Computed values

Within r2SCAN+rVV10, amorphous C61Si39 at 2.180 g/cm³ (remark: a learned potential made the glass) is found to have a Young modulus of 165 GPa, an avg. bond length of 1.835 Å, a formation energy E_f of 0.495 eV per atom and a pressure P of -7.3 GPa.

Within r2SCAN+rVV10, a-ITO (Sn:In = 68:32) (remark: a learned potential made the glass) is found to have a mass density ρ_m of 6.711 g cm⁻³, a Young modulus of 118 GPa, an average cation coordination number of 5.85, an avg. bond length of 2.100 Å and a formation energy E_f of -1.76 eV per atom.

amorphous magnesium silicon boron aluminum oxide (Mg0.35Si0.3B0.27Al0.08O1.475) was studied in r2SCAN (remark: a learned potential made the glass), where its static k value equals 6.25.

amorphous Zn75W14In11 oxide was studied in r2SCAN+rVV10 (remark: a learned potential made the glass), where its mass density ρ_m equals 6.177 g cm⁻³, its Young modulus equals 83.8 GPa, its average cation coordination number equals 4.55, its avg. bond length equals 1.993 Å and its formation energy E_f equals -1.75 eV per atom.

a-S-Ge-As (35 at.% Ge and 24 at.% As, balance S) was studied in a learned potential, where its ρ_mass equals 3.697 g cm⁻³, its atomic density equals 39.37 atoms/nm³ and its average coordination equals 2.911.

amorphous Al56Mg24Si20 oxide was studied in r2SCAN+rVV10 (remark: a learned potential made the glass), where its mass density ρ_m equals 2.999 g cm⁻³, its Young modulus equals 130 GPa, its average cation coordination number equals 4.48, its avg. bond length equals 1.831 Å and its formation energy E_f equals -3.11 eV per atom.

amorphous Si72Al28 oxynitride with 51% N was studied in r2SCAN (remark: a learned potential made the glass), where its static k value equals 7.61.

Within r2SCAN+rVV10, a-C:H (10 at.% H, 3.112 g/cm3) (remark: a learned potential made the glass) is found to have a Young modulus of 738 GPa, a mean coordination number ⟨r⟩ of 3.75, an avg. bond length of 1.515 Å, a formation energy E_f of 0.508 eV per atom and a pressure P of 18 GPa.

Within HSE06, a-Ta13.6Si13.2Y8.9O45.7N18.7 (remark: a learned potential made the glass) is found to have a calculated bandgap with tail states of 3.78 eV.

amorphous Zn39Si30W20In11 oxide was studied in r2SCAN+rVV10 (remark: a learned potential made the glass), where its mass density ρ_m equals 4.933 g cm⁻³, its Young modulus equals 63.5 GPa, its average cation coordination number equals 4.50, its avg. bond length equals 1.880 Å and its formation energy E_f equals -2.24 eV per atom.

Within r2SCAN+rVV10, a-Si32.3Zr6.2O30.8N30.8 (remark: a learned potential made the glass) is found to have a mass density ρ_m of 3.261 g cm⁻³, a Young modulus of 155 GPa, an average cation coordination number of 4.28, an avg. bond length of 1.788 Å and a formation energy E_f of -2.02 eV per atom.

Within r2SCAN+rVV10, amorphous aluminum hafnium zirconium oxide (Al0.51Hf0.25Zr0.24O1.745) (remark: a learned potential made the glass) is found to have a mass density ρ_m of 5.732 g cm⁻³, a Young modulus of 160 GPa, an average cation coordination number of 5.60, an avg. bond length of 1.996 Å and a formation energy E_f of -3.47 eV per atom.

Within r2SCAN with HSE06's shift, amorphous Hf60Si40 oxynitride with 50% N (remark: a learned potential made the glass) is found to have a calculated Tauc bandgap E_g of 3.69 eV and an index of refraction (n) for 633 nm light of 2.190.

Within r2SCAN, amorphous silicon sodium aluminum oxide (Si0.54Na0.3Al0.16O1.47) (remark: a learned potential made the glass) is found to have a static k value of 5.87.

amorphous boron zinc silicon oxide (B0.42Zn0.4Si0.18O1.39) was studied in r2SCAN with HSE06's shift (remark: a learned potential made the glass), where its index of refraction (n) for 633 nm light equals 1.657.

Within r2SCAN, a-Se-Te-Sb-Ge (29 at.% Te, 21 at.% Sb and 15 at.% Ge, balance Se) (remark: a learned potential made the glass) is found to have a static k value of 20.9.

a-SiB1.526N2.737 (3.108 g/cm3) was studied in r2SCAN (remark: a learned potential made the glass), where its static k value equals 9.56.

Within r2SCAN+rVV10, amorphous aluminum barium boron oxide (Al0.55Ba0.35B0.1O1.325) (remark: a learned potential made the glass) is found to have a mass density ρ_m of 3.971 g cm⁻³, a Young modulus of 66.5 GPa, an average cation coordination number of 5.07, an avg. bond length of 2.247 Å and a formation energy E_f of -3.17 eV per atom.

amorphous Si63Sr37 oxynitride with 35% N was studied in r2SCAN+rVV10 (remark: a learned potential made the glass), where its mass density ρ_m equals 3.498 g cm⁻³, its Young modulus equals 83.4 GPa, its average cation coordination number equals 5.01, its avg. bond length equals 2.154 Å and its formation energy E_f equals -2.45 eV per atom.

Within r2SCAN with HSE06's shift, a-Ge-S-Si (39 at.% S and 11 at.% Si, balance Ge) (remark: a learned potential made the glass) is found to have an index of refraction (n) for 1550 nm light of 3.367.

a-PTeSe8 was studied in r2SCAN with HSE06's shift (remark: a learned potential made the glass; this method failed a lab check: Tauc gap, between like materials), where its calculated Tauc bandgap E_g equals 1.30 eV.

Within r2SCAN, amorphous Si66Al23B11 oxynitride with 20% N (remark: a learned potential made the glass) is found to have a static k value of 5.44.

a-AsSe9 was studied in r2SCAN with HSE06's shift (remark: a learned potential made the glass), where its index of refraction (n) for 1550 nm light equals 2.677.

Within r2SCAN with HSE06's shift, a-Ge-Te-Sn (38 at.% Te and 12 at.% Sn, balance Ge) (remark: a learned potential made the glass) is found to have an index of refraction (n) for 1550 nm light of 5.045.

Within r2SCAN, a-Ge-Se-Ga (34 at.% Se and 26 at.% Ga, balance Ge) (remark: a learned potential made the glass) is found to have a static k value of 16.6.

Within r2SCAN with HSE06's shift, a-(Zr0.83Si0.17)O2 (remark: a learned potential made the glass) is found to have a calculated Tauc bandgap E_g of 5.27 eV and an index of refraction (n) for 633 nm light of 2.086.

W-Ir-Ti-Zr amorphous alloy (24 at.% Ir, 10 at.% Ti and 5 at.% Zr, balance W) was studied in r2SCAN (remark: a learned potential made the glass), where its mass density ρ_m equals 16.98 g cm⁻³, its mean coordination number ⟨r⟩ equals 12.5, its avg. bond length equals 2.867 Å and its formation energy E_f equals 0.0527 eV per atom.

amorphous hafnium lutetium oxide (Hf0.5Lu0.5O1.75) was studied in r2SCAN (remark: a learned potential made the glass), where its static k value equals 15.0.

a-Se-Te-Ge (35 at.% Te and 25 at.% Ge, balance Se) was studied in r2SCAN with HSE06's shift (remark: a learned potential made the glass), where its index of refraction (n) for 1550 nm light equals 3.052.

Within r2SCAN with HSE06's shift, amorphous Ge50S30Te20 (remark: a learned potential made the glass) is found to have an index of refraction (n) for 1550 nm light of 4.059.

amorphous silicon aluminum phosphorus boron oxide (Al/(Si+Al+P+B) = 0.2, P/(Si+Al+P+B) = 0.2, B/(Si+Al+P+B) = 0.07) was studied in r2SCAN with HSE06's shift (remark: a learned potential made the glass), where its calculated Tauc bandgap E_g equals 7.20 eV and its index of refraction (n) for 633 nm light equals 1.488.

amorphous C60B20H20 at 2.406 g/cm³ was studied in r2SCAN+rVV10 (remark: a learned potential made the glass), where its Young modulus equals 306 GPa, its mean coordination number ⟨r⟩ equals 3.68, its avg. bond length equals 1.549 Å, its formation energy E_f equals 0.366 eV per atom and its pressure P equals 11 GPa.